Simulation summary

Crystal & System & Method & Remark & Electron barrier [eV] & Hole barrier [eV] \\
\hline
SrVO3/SiGe(001) contact & - & r²SCAN with HSE06 band edges & this method failed its lab check & 0.69 & 0.34 \\
Te substituting for Si at the sevenfold-coordinated CoSi2(001)/Si(001) interface & at a coverage of 1.69 × 10¹⁴ atoms cm⁻² & HSE06 & a lone dopant may differ; an idealized interface; the same calculation in r2SCAN failed its lab check & 0.60 & 0.55 \\